Computed values

We ran r2SCAN on Sc3RhSi3 (C2/m, no. 12) and found that its computed band gap is 0.00 eV.
We ran r2SCAN on Ag3TeF7 (Cmc2_1, no. 36) and found that its hole mass (along c) is 3.5 m_e, its hole mass (along a) is 6.2 m_e and its hole mass (along b) is 24 m_e.
We ran r2SCAN on Ba2Zn7F18 (P-1, no. 2) and found that its electrons per atom (filled shells, Ba 5p) is 6.0, its band centre from the valence band top (filled shells, Ba 5p) is -9.51 eV, its electrons per atom (filled shells, Zn 3d) is 10, its band centre from the valence band top (filled shells, Zn 3d) is -2.90 eV, its electrons per atom (filled shells, F 2p) is 5.8 and its band centre from the valence band top (filled shells, F 2p) is -2.63 eV.
When Ca3Hf3TaN8 (R-3m, no. 166) is calculated with r2SCAN, the magnetisation is 0.050 T and the spin polarisation at Fermi level is -50 %.